Zr2AuAg3K4S8 in C2; r²SCAN; average electron effective mass 0.40 m_0
Ga2In4P3As3 in P-4m2; PBEsol; mean atomic volume 24.9 Å3/atom